DFT results

Task: estimate the optB88-vdW result for the (100) surface of Y4SiGeS2 [I-4m2] (14.1 Å film).
Answer: electronic density of states near the Fermi level (within about 0.2 eV) 0.214 states/eV per atom